[r2SCAN] Sr2CaGe2N2 [P21/m]: CIELAB lightness L* = 62, CIELAB a* = -8, CIELAB b* = -2, C* = 8
[r2SCAN] BaRh₃As₂ [C2/m]: CIELAB lightness L* = 77, CIELAB a* = 0.00, CIELAB b* = 6, C* = 6